First-principles data

| Crystal | Symmetry | Case | Theory | Remark | Result |
|---|---|---|---|---|---|
| Ga3AlTeSe3 | P3m1, no. 156 | Br at the Te position (next to 3 Al), 1 in 6 | DFT-LDA | doubtful | total magnetic moment per cell 0.497 μ_B; highest spin magnetic moment among all atomic sites 0.020 μ_B |
| InGaZnO4 | R3m | Fe substituting for In, 1 in 4 | AM05 | - | total magnetic moment per cell 5 μ_B; highest spin magnetic moment among all atomic sites 4.018 μ_B |
| Ba3Fe3Si2TaO14 | P321 | neutral Ba vacancy, 46-atom cell | r²SCAN | not the ground state | total magnetic moment per cell 28 μ_B; highest spin magnetic moment among all atomic sites 3.856 μ_B |
| Cu3Nb2O8 | P-1, no. 2 | Au at the Cu position (site 1 of 2), 1 in 6 | r²SCAN | not the ground state; doubtful: two programs disagree under PBEsol | total magnetic moment per cell 4 μ_B |
| ZnBr2 | I-42d, no. 122 | Ga at the Zn position, 1 in 10 | r²SCAN | - | total magnetic moment per cell 1 μ_B; highest spin magnetic moment among all atomic sites 0.333 μ_B |
| GaAs | - | Na at the Ga position, 1 in 16 | HISS | doubtful | total magnetic moment per cell 0.250 μ_B; highest spin magnetic moment among all atomic sites 0.020 μ_B |
| In2Al2P3As | Cm, no. 8 | Sn at the As position, 1 in 4 | r²SCAN | doubtful: the moment doesn't fit the electron count, so bands are partly filled on this k-mesh | total magnetic moment per cell 0.632 μ_B; highest spin magnetic moment among all atomic sites 0.097 μ_B |
| ScTaO4 | P2/m, no. 10 | neutral Sc vacancy defect, 24-atom cell | DFT-LDA | - | total magnetic moment per cell 3 μ_B; highest spin magnetic moment among all atomic sites 0.376 μ_B |
| Li6FeCl8 Suzuki phase | - | Br at the Cl position (6-fold site), 12.5% Br | HSE | - | total magnetic moment per cell 4 μ_B; highest spin magnetic moment among all atomic sites 3.656 μ_B |
| ZnWO4 | P2/c, no. 13 | As at the W position, 1 in 4 | r2SCAN+rVV10 | - | total magnetic moment per cell 1 μ_B; highest spin magnetic moment among all atomic sites 0.245 μ_B |
| Ga2Al4N3P3 | P3m1, no. 156 | neutral Ga vacancy defect (3-fold site), 48-atom cell | r2SCAN+D3(BJ) | doubtful: the moment doesn't fit the electron count, so bands are partly filled on this k-mesh | total magnetic moment per cell 2 μ_B; highest spin magnetic moment among all atomic sites 0.526 μ_B |
| FeGa3 | P42/mnm | Hg substituting for Ga (3-fold site), 1 in 24 | DFT-LDA | - | total magnetic moment per cell 0.979 μ_B; highest spin magnetic moment among all atomic sites 0.556 μ_B |
| Fe2P2O7 | C2/m, no. 12 | Ge at the P position, 1 in 6 | HISS | - | total magnetic moment per cell 25 μ_B; highest spin magnetic moment among all atomic sites 3.961 μ_B |
| Cs2SeF2Cl4 | I4/mmm | neutral Cl interstitial, 36-atom cell | r2SCAN+D4 | - | total magnetic moment per cell 1 μ_B; highest spin magnetic moment among all atomic sites 0.498 μ_B |
| scheelite-type CaMoO4 | I41/a, no. 88 | Cu at the Ca position, 1 in 4 | GGA-PBEsol | - | total magnetic moment per cell 1 μ_B; highest spin magnetic moment among all atomic sites 0.587 μ_B |
| orthorhombic LaYO3 | Pnma | Ba substituting for Y, 25% Ba | r²SCAN | - | total magnetic moment per cell 1 μ_B; highest spin magnetic moment among all atomic sites 0.503 μ_B |
| CsCuBr3 | I4/mmm, no. 139 | neutral Br vacancy defect (site 1 of 2), 30-atom cell | r²SCAN | doubtful | total magnetic moment per cell 1.02 μ_B |
| Pb2GeBr6 | P-31m, no. 162 | Sb at the Pb position, 1 in 6 | rVV10 | doubtful: the cell's symmetry or starting geometry may have kept it from a lower structure | total magnetic moment per cell 0.494 μ_B; highest spin magnetic moment among all atomic sites 0.167 μ_B |
| M-YTaO4 | - | Nb at the Y position, 1 in 4 | GGA-PBEsol | - | total magnetic moment per cell 2 μ_B; highest spin magnetic moment among all atomic sites 1.005 μ_B |
| Mg5ZnO6 | P4/mmm, no. 123 | Ag at the Zn position, 1 in 4 | r2SCAN+rVV10 | doubtful: the moment doesn't fit the electron count, so bands are partly filled on this k-mesh | total magnetic moment per cell 0.750 μ_B; highest spin magnetic moment among all atomic sites 0.290 μ_B |
| RbAgZnSe2 | C2/m, no. 12 | Ni at the Ag position, 1 in 6 | r²SCAN | - | total magnetic moment per cell 1 μ_B; highest spin magnetic moment among all atomic sites 0.915 μ_B |
| Rb2SnTe5 | Fmmm, no. 69 | Sb at the Te position (6-fold site), 1 in 20 | r²SCAN | - | total magnetic moment per cell 1 μ_B; highest spin magnetic moment among all atomic sites 0.326 μ_B |
| NiTl2OsO6 | Fm-3m, no. 225 | neutral Tl vacancy defect, 40-atom cell | SOGGA | not the ground state; doubtful: the moment doesn't fit the electron count, so bands are partly filled on this k-mesh | total magnetic moment per cell 8.404 μ_B; highest spin magnetic moment among all atomic sites 1.617 μ_B |
| rock-salt HfC | Fm-3m | Cr substituting for Hf, 1 in 16 | HSE | doubtful | total magnetic moment per cell 2.637 μ_B |
| CsNO2 | P3121, no. 152 | Ge at the N position, 5.56% Ge | r²SCAN | - | total magnetic moment per cell 1 μ_B; highest spin magnetic moment among all atomic sites 0.234 μ_B |
| Ga7AlP2Sb6 | Cm, no. 8 | Sn at the Ga position (site 4 of 7), 1 in 21 | DFT-LDA | doubtful | total magnetic moment per cell 0.382 μ_B; highest spin magnetic moment among all atomic sites 0.079 μ_B |
| RbInW2O8 | P-3m1, no. 164 | Ta at the W position, 1 in 6 | GGA-PBEsol | - | total magnetic moment per cell 1 μ_B; highest spin magnetic moment among all atomic sites 0.441 μ_B |
| 3C-SiC | F-43m, no. 216 | Cl at the C position, 1 in 27 | HSE | doubtful | total magnetic moment per cell 0.250 μ_B; highest spin magnetic moment among all atomic sites 0.005 μ_B |
| Rb2AuCl | R-3m | Se substituting for Cl, 1 in 7 | PBEsol+SOC | doubtful: the moment doesn't fit the electron count, so bands are partly filled on this k-mesh | total magnetic moment per cell 0.762 μ_B; highest spin magnetic moment among all atomic sites 0.355 μ_B; largest single-atom μ_orb (magnitude) 0.054 μ_B |
| MgCd2ZnO4 | P3m1, no. 156 | neutral Cd vacancy defect (site 3 of 4), 48-atom cell | GGA-PBEsol | doubtful: the moment doesn't fit the electron count, so bands are partly filled on this k-mesh | total magnetic moment per cell 1.337 μ_B; highest spin magnetic moment among all atomic sites 0.322 μ_B |
| In3Al3N5P | Cm, no. 8 | Ge at the Al position (site 2 of 3), 1 in 9 | HSE | doubtful: the k-mesh, or the interpolation on it, may be too coarse | total magnetic moment per cell 0.000 μ_B; highest spin magnetic moment among all atomic sites 0.000 μ_B |
| BeZnS2 | I-42d, no. 122 | Ga at the Zn position, 1 in 8 | DD-r2SCANH | doubtful | total magnetic moment per cell 0.500 μ_B; highest spin magnetic moment among all atomic sites 0.165 μ_B |